Relaxed structures from a DFT study of C on Si's site near the interface of SiO2 on the polar faces of 4H-SiC (model 3)

They can include metastable forms and reference structures, such as a clean host or a free molecule. Learned potentials proposed many of the starting structures, and made any amorphous part.

A periodic cell (C92H8O62Si118, charge +2), relaxed in HSE06:
280
Lattice="11.0972 0 0 -0.4268 11.089 0 -0.2774 0.1456 26.3739" pbc="T T T"
C 4.13 4.483 0.628
C 3.293 7.471 0.634
C 0.043 0.046 0.749
C 8.037 0.779 0.681
C 5.035 1.516 0.712
C 10.137 3.004 0.738
C 7.141 3.755 0.686
C 5.515 9.635 0.696
C 1.964 2.174 0.755
C 1.165 5.212 0.76
C 9.305 5.959 0.799
C 6.321 6.702 0.777
C 0.344 8.163 0.802
C 8.519 8.972 0.822
C 2.415 10.402 0.832
Si 3.72 2.738 1.249
Si 9.778 1.255 1.279
Si 6.743 2.017 1.317
Si 0.734 3.487 1.345
Si 8.856 4.234 1.325
Si 5.858 4.972 1.315
Si 2.875 5.725 1.289
Si 5.028 7.933 1.327
Si 4.191 10.875 1.288
Si -0.096 6.447 1.374
Si 8.039 7.196 1.354
Si 2.036 8.652 1.386
Si 10.238 9.438 1.409
Si 7.183 10.174 1.377
Si 1.63 0.534 1.623
C 9.737 1.265 3.205
C 6.735 2.01 3.208
C 3.73 2.749 3.176
C 0.755 3.487 3.239
C 8.862 4.226 3.221
C 5.868 4.969 3.204
C 2.894 5.718 3.195
C 8.025 7.207 3.239
C 5.021 7.932 3.217
C 7.173 10.154 3.249
C 4.175 10.877 3.205
C -0.09 6.449 3.259
C 2.048 8.658 3.271
C 10.184 9.418 3.289
C 1.622 0.532 3.416
Si 6.307 0.287 3.849
Si 8.447 2.498 3.835
Si 5.445 3.244 3.821
Si 2.466 3.988 3.83
Si 7.586 5.465 3.836
Si 4.595 6.204 3.835
Si 3.351 1.035 3.886
Si 0.318 1.78 3.905
Si 10.572 4.724 3.857
Si 1.618 6.934 3.871
Si 9.734 7.688 3.876
Si 6.734 8.424 3.852
Si 3.751 9.16 3.864
Si 0.775 9.877 3.945
Si 8.887 10.644 3.872
C 8.446 2.499 5.737
C 5.453 3.244 5.724
C 2.472 3.987 5.736
C 7.589 5.466 5.735
C 4.599 6.206 5.733
C 6.731 8.421 5.748
C 6.307 0.283 5.75
C 3.337 1.031 5.777
C 0.329 1.772 5.79
C 10.581 4.727 5.755
C 1.621 6.941 5.766
C 9.727 7.687 5.77
C 3.749 9.163 5.763
C 0.768 9.89 5.822
C 8.875 10.639 5.768
Si 6.734 2.011 6.347
Si 8.872 4.229 6.345
Si 5.88 4.973 6.34
Si 1.621 0.539 6.401
Si 9.721 1.273 6.38
Si 3.752 2.76 6.359
Si 0.766 3.499 6.372
Si 2.9 5.709 6.359
Si -0.09 6.454 6.37
Si 8.015 7.192 6.357
Si 5.026 7.927 6.363
Si 2.05 8.66 6.398
Si 10.148 9.408 6.402
Si 7.164 10.14 6.369
Si 4.178 10.881 6.383
C 6.734 2.007 8.239
C 3.746 2.756 8.245
C 8.879 4.232 8.233
C 5.879 4.976 8.232
C 8.018 7.198 8.247
C 1.616 0.539 8.31
C 9.726 1.269 8.264
C 0.77 3.495 8.266
C 2.897 5.711 8.256
C -0.088 6.464 8.268
C 5.022 7.926 8.26
C 2.044 8.665 8.3
C 10.15 9.416 8.302
C 7.166 10.133 8.267
C 4.168 10.877 8.28
Si 7.166 3.742 8.83
Si 9.293 5.964 8.848
Si 10.997 0.053 8.929
Si 8.021 0.773 8.867
Si 5.018 1.524 8.863
Si 2.054 2.271 8.905
Si 10.154 2.992 8.865
Si 4.174 4.471 8.857
Si 1.188 5.222 8.868
Si 6.317 6.703 8.858
Si 3.322 7.428 8.887
Si 0.329 8.189 8.905
Si 8.45 8.908 8.914
Si 5.457 9.649 8.884
Si 2.464 10.388 8.919
C 5.01 1.518 10.75
C 7.169 3.748 10.706
C 4.173 4.467 10.749
C 9.296 5.968 10.732
C 6.32 6.714 10.746
C 8.019 0.764 10.752
C 2.062 2.278 10.819
C 10.157 2.987 10.755
C 1.182 5.231 10.764
C 3.315 7.416 10.816
C 0.324 8.2 10.841
C 8.464 8.902 10.838
C 5.454 9.645 10.778
C -0.106 0.066 10.852
C 2.456 10.383 10.872
Si 6.734 2.014 11.283
Si 8.885 4.237 11.301
Si 5.886 4.985 11.3
Si -0.115 6.453 11.346
Si 9.681 1.296 11.444
Si 3.785 2.761 11.438
Si 0.752 3.508 11.375
Si 2.896 5.666 11.369
Si 8.025 7.159 11.422
Si 5.038 7.923 11.388
Si 2.036 8.64 11.382
Si 7.166 10.135 11.395
Si 4.195 10.888 11.399
Si 1.6 0.57 11.457
Si 10.151 9.447 11.508
C 6.736 2.013 13.098
C 8.921 4.266 13.14
C 5.86 5.012 13.13
C -0.111 6.49 13.24
C 1.602 0.653 13.348
C 0.738 3.552 13.259
C 2.899 5.652 13.307
C 5.028 7.904 13.274
C 7.151 10.115 13.282
C 4.219 10.92 13.279
C 9.633 1.326 13.4
C 3.832 2.783 13.409
C 8.041 7.117 13.357
C 10.165 9.483 13.476
Si 1.592 6.834 13.696
C 2.105 8.832 13.741
Si 6.354 0.357 13.791
Si 10.541 4.775 13.827
Si 4.627 6.167 13.841
Si 3.377 1.045 13.921
Si 0.246 1.871 13.889
Si 8.292 2.671 13.872
Si 5.667 3.317 13.88
Si 2.445 3.912 13.949
Si 7.549 5.284 13.879
Si 6.756 8.352 13.859
Si 9.728 7.707 13.979
Si 3.94 9.235 14.004
Si 8.784 10.677 14.013
Si 0.747 10.114 14.13
O 1.841 7.865 14.909
C 7.171 3.757 15.108
O 6.487 0.557 15.409
O 3.425 0.84 15.543
O 0.134 2.123 15.506
O 10.406 4.998 15.478
O 4.669 5.949 15.476
H 9.778 7.624 15.456
O 6.7 8.176 15.487
O 2.239 3.724 15.592
O 4.299 9.221 15.618
O 8.488 10.673 15.65
O 0.885 10.412 15.766
H 7.173 3.737 16.193
Si 1.192 2.838 16.499
Si 5.581 8.746 16.509
Si 7.147 11.1 16.477
Si 2.365 0.257 16.616
Si -0.335 5.177 17.02
Si 4.527 6.12 17.051
O 1.787 1.606 17.337
O 2.858 6.106 17.292
O 0.721 6.489 17.259
O 6.367 9.917 17.293
O 7.93 1.182 17.502
O 0.468 3.878 17.519
O 5.1 7.55 17.507
C 1.85 6.629 17.84
O 2.625 10.533 17.816
O 5.065 4.87 17.863
O 9.555 5.624 17.967
O 6.838 3.184 18.818
O 1.963 7.273 18.926
Si 7.511 1.712 18.952
Si 5.53 4.055 19.196
Si 2.566 10.459 19.43
Si 9.593 6.204 19.5
O 10.483 7.58 19.548
O 6.465 0.716 19.692
O 4.333 3.087 19.668
O 8.874 1.769 19.821
O 1.182 9.632 19.766
O 8.093 6.546 19.925
O 3.824 9.54 19.869
Si 0.84 8.086 19.983
O 2.972 0.831 20.13
O 5.892 5.149 20.32
O 10.359 5.071 20.368
O 5.826 7.788 20.509
Si 3.748 2.094 20.823
Si 6.711 6.465 20.776
Si 4.744 8.875 21.034
Si 6.225 0.569 21.304
Si 8.974 1.699 21.431
O 1.208 7.614 21.455
O 4.947 1.464 21.7
O 5.556 10.11 21.704
O 2.847 2.991 21.805
O 9.366 3.164 21.946
Si 10.32 4.453 21.878
O 10.054 0.635 21.978
O 7.531 1.212 21.998
O 3.74 8.11 22.032
O 2.755 5.668 22.13
O 7.093 6.311 22.333
Si 2.451 7.231 22.439
O 0.663 4.126 22.486
Si 2.264 4.218 22.68
O 9.627 5.585 22.763
O 8.782 9.61 23.275
Si 8.229 5.975 23.43
Si 9.498 11.054 23.445
O 2.026 7.555 23.981
O -0.123 11.075 24.101
O 2.704 4.175 24.244
O 8.623 7.258 24.296
Si 8.067 8.736 24.434
O 9.007 0.804 24.46
O 7.76 4.884 24.487
O 6.461 8.637 24.523
O 5.275 4.104 24.626
O 7.143 2.416 24.677
O 3.974 9.082 24.716
O 5.939 11.104 24.69
O 4.1 6.383 24.789
Si 3.925 4.802 25.14
Si 3.206 7.707 25.132
Si 7.584 0.979 25.205
Si 6.756 3.859 25.209
Si 5.391 9.669 25.217
Si 0.828 0.398 25.567
O 1.375 1.965 25.729
O 8.556 9.402 25.811
O 1.744 10.548 25.799
H 4.762 1.645 25.988
H 9.895 3.174 26.015
H 0.84 5.352 26.036
H 9.058 6.125 26.083
H 6.059 6.853 26.056
H 0.07 8.32 26.079

A periodic cell (C91H8O62Si119), relaxed in r2SCAN:
280
Lattice="11.0972 0 0 -0.4268 11.089 0 -0.2774 0.1456 26.3739" pbc="T T T"
C 7.144 3.788 0.634
C 4.126 4.499 0.614
C 3.303 7.494 0.63
C 0.051 0.06 0.739
C 8.047 0.808 0.655
C 5.037 1.535 0.687
C 1.968 2.191 0.749
C 10.141 3.023 0.715
C 1.167 5.231 0.74
C 5.536 9.66 0.679
C 9.306 5.979 0.77
C 6.322 6.723 0.754
C 0.351 8.181 0.785
C 8.528 8.992 0.803
C 2.43 10.417 0.837
Si 3.722 2.756 1.235
Si 9.785 1.274 1.263
Si 6.746 2.045 1.282
Si 0.736 3.507 1.327
Si 8.855 4.253 1.297
Si 5.856 4.992 1.289
Si 2.876 5.744 1.276
Si 8.039 7.215 1.329
Si 5.035 7.957 1.314
Si 4.204 10.892 1.273
Si -0.096 6.465 1.354
Si 2.041 8.666 1.379
Si 10.243 9.453 1.396
Si 7.195 10.2 1.358
Si 1.635 0.55 1.615
C 9.732 1.279 3.189
C 6.728 2.028 3.179
C 3.722 2.76 3.163
C 0.747 3.5 3.222
C 8.853 4.24 3.196
C 5.86 4.982 3.182
C 2.884 5.731 3.182
C -0.098 6.462 3.24
C 8.018 7.221 3.218
C 5.016 7.947 3.203
C 7.173 10.169 3.232
C 4.171 10.89 3.191
C 2.04 8.669 3.262
C 10.179 9.429 3.276
C 1.615 0.544 3.405
Si 6.302 0.301 3.836
Si 8.438 2.511 3.82
Si 5.436 3.257 3.808
Si 2.457 4 3.825
Si 10.562 4.738 3.847
Si 7.575 5.477 3.823
Si 4.585 6.217 3.825
Si 6.727 8.437 3.843
Si 3.343 1.047 3.881
Si 0.311 1.793 3.899
Si 1.608 6.945 3.867
Si 9.725 7.699 3.869
Si 3.743 9.171 3.858
Si 0.766 9.887 3.942
Si 8.882 10.655 3.865
C 6.289 0.289 5.734
C 8.427 2.506 5.722
C 5.433 3.25 5.71
C 2.452 3.995 5.729
C 10.561 4.735 5.744
C 7.568 5.472 5.721
C 4.578 6.213 5.722
C 6.712 8.427 5.737
C 3.319 1.038 5.769
C 0.312 1.781 5.781
C 1.6 6.948 5.759
C 9.709 7.693 5.761
C 3.729 9.169 5.753
C 0.75 9.897 5.815
C 8.859 10.644 5.759
Si 6.714 2.015 6.341
Si 8.851 4.236 6.344
Si 5.855 4.978 6.339
Si 1.6 0.545 6.406
Si 9.702 1.279 6.378
Si 3.731 2.767 6.364
Si 0.745 3.507 6.377
Si 2.876 5.718 6.368
Si -0.109 6.461 6.38
Si 7.995 7.197 6.358
Si 5.002 7.932 6.366
Si 2.029 8.666 6.407
Si 10.131 9.411 6.409
Si 7.145 10.146 6.368
Si 4.158 10.886 6.383
C 6.703 2.003 8.225
C 3.715 2.759 8.246
C 8.848 4.233 8.226
C 5.842 4.975 8.225
C 7.988 7.195 8.241
C 1.585 0.539 8.304
C 9.697 1.269 8.256
C 0.741 3.5 8.266
C 2.862 5.718 8.258
C -0.115 6.467 8.27
C 4.986 7.925 8.257
C 2.013 8.667 8.299
C 10.123 9.413 8.302
C 7.135 10.132 8.259
C 4.136 10.875 8.269
Si 7.129 3.738 8.825
Si 10.967 0.05 8.938
Si 7.992 0.772 8.867
Si 4.985 1.517 8.865
Si 2.018 2.267 8.915
Si 10.124 2.991 8.87
Si 4.129 4.479 8.877
Si 1.157 5.228 8.896
Si 9.267 5.965 8.861
Si 6.281 6.702 8.86
Si 3.279 7.433 8.923
Si 0.307 8.19 8.941
Si 8.42 8.905 8.917
Si 5.421 9.646 8.887
Si 2.429 10.384 8.939
C 7.985 0.756 10.747
C 4.969 1.502 10.744
C 7.119 3.732 10.688
C 9.265 5.962 10.736
C 6.274 6.702 10.738
C 2.015 2.268 10.821
C 10.117 2.978 10.752
C 4.107 4.476 10.767
C 1.139 5.23 10.787
C 3.257 7.428 10.84
C 8.423 8.891 10.832
C 5.41 9.636 10.775
C 0.298 8.2 10.861
C 2.409 10.377 10.858
C 10.525 11.144 10.856
Si 6.69 1.998 11.285
Si 8.834 4.226 11.291
Si 5.835 4.969 11.294
Si 3.741 2.75 11.434
Si 0.712 3.504 11.395
Si -0.143 6.462 11.411
Si 7.979 7.142 11.419
Si 4.983 7.908 11.394
Si 7.123 10.123 11.39
Si 4.133 10.867 11.41
Si 1.565 0.552 11.474
Si 9.647 1.286 11.456
Si 2.827 5.698 11.457
Si 1.993 8.657 11.55
Si 10.115 9.427 11.52
C 6.678 1.966 13.097
C 8.841 4.224 13.109
C 5.806 4.974 13.11
C 0.69 3.529 13.269
C -0.169 6.466 13.278
C 7.966 7.094 13.341
C 4.974 7.873 13.272
C 7.103 10.095 13.264
C 4.136 10.847 13.3
C 1.556 0.593 13.373
C 9.596 1.302 13.418
C 3.783 2.744 13.37
C 2.809 5.677 13.408
C 10.111 9.452 13.484
C 1.99 8.645 13.594
Si 6.277 0.304 13.78
Si 10.448 4.752 13.816
Si 4.573 6.128 13.833
Si 6.692 8.336 13.838
Si 3.323 1.014 13.93
Si 0.215 1.848 13.926
Si 8.236 2.638 13.873
Si 5.607 3.281 13.867
Si 2.424 3.908 13.93
Si 7.487 5.249 13.869
Si 9.651 7.665 13.972
Si 3.789 9.124 14.011
Si 8.741 10.643 14.008
Si 1.46 6.844 14.107
Si 0.742 10.001 14.143
C 7.111 3.719 15.1
O 6.412 0.507 15.398
O 10.163 4.889 15.445
O 4.769 5.903 15.448
O 0.126 2.158 15.538
O 2.347 3.621 15.549
H 9.641 7.618 15.451
O 6.663 8.218 15.466
O 3.387 0.853 15.561
O 4.18 9.106 15.639
O 8.428 10.616 15.642
O 1.071 6.497 15.731
O 0.902 10.359 15.788
H 7.122 3.708 16.184
Si 1.213 2.918 16.491
Si 5.521 8.712 16.5
Si 7.082 11.052 16.454
Si 2.325 0.284 16.643
Si 0.019 5.535 16.598
Si 4.681 5.996 17.03
O 0.655 4.197 17.331
O 6.272 9.907 17.296
O 7.908 1.154 17.439
O 1.733 1.65 17.359
O 3.103 5.949 17.466
O 5.181 7.481 17.5
O 5.473 4.82 17.766
O 10.264 6.255 17.793
O 2.62 10.599 17.86
O 1.569 7.588 18.839
Si 7.618 1.646 18.925
O 7.088 3.168 18.913
Si 2.85 6.665 18.864
Si 5.793 4.104 19.187
Si 9.803 6.512 19.346
O 8.2 6.63 19.546
Si 2.632 10.577 19.48
O 6.527 0.702 19.679
O 9.024 1.544 19.727
O 4.552 3.185 19.662
O 10.372 7.967 19.838
O 3.838 9.551 19.89
O 3.765 6.447 20.043
O 1.2 9.936 19.952
O 3.176 0.967 20.128
Si 0.811 8.378 20.08
O 6.186 5.191 20.299
O 10.432 5.325 20.293
O 6.01 7.916 20.469
Si 6.933 6.589 20.585
Si 3.948 2.223 20.824
Si 4.82 8.878 21.026
Si 6.326 0.593 21.299
Si 9.098 1.704 21.33
O 1.29 7.825 21.506
O 9.415 3.247 21.639
O 5.12 1.575 21.732
Si 10.399 4.524 21.718
O 5.593 10.153 21.711
O 3.043 3.116 21.806
O 10.193 0.733 22.005
O 7.675 1.21 21.955
O 7.444 6.491 22.122
O 3.876 8.175 22.136
O 0.732 4.05 22.277
O 2.696 5.762 22.276
Si 2.516 7.349 22.449
Si 2.292 4.261 22.66
O 9.782 5.485 22.847
O 8.779 9.679 23.237
Si 8.363 6.024 23.351
Si 9.539 11.1 23.431
O 2.048 7.67 23.999
O -0.092 11.038 24.103
O 2.658 4.165 24.258
O 8.743 7.299 24.255
O 7.663 4.997 24.365
Si 8.118 8.756 24.396
O 9.071 0.862 24.464
O 6.511 8.633 24.515
O 7.201 2.471 24.635
O 5.239 4.082 24.606
O 4.022 9.109 24.731
O 6.002 11.122 24.657
O 4.091 6.392 24.79
Si 6.753 3.914 25.141
Si 3.896 4.806 25.121
Si 3.225 7.743 25.132
Si 7.626 1.026 25.174
Si 5.446 9.687 25.198
Si 0.844 0.396 25.559
O 1.379 1.97 25.703
O 8.592 9.435 25.779
O 1.764 10.55 25.787
H 4.752 1.664 25.962
H 9.902 3.186 25.991
H 0.843 5.371 26.014
H 6.059 6.872 26.033
H 9.06 6.146 26.053
H 0.081 8.34 26.061
